First-principles data

ThFeIr2 (space group P4/mmm), (111) surface
functional: r2SCAN meta-GGA
surface energy γ: 1.4 J/m²

tetragonal ZrRh2Cu(1 1 0) slab (space group P4/mmm, #123)
functional: r2SCAN meta-GGA
surface energy γ: 2.2 J/m²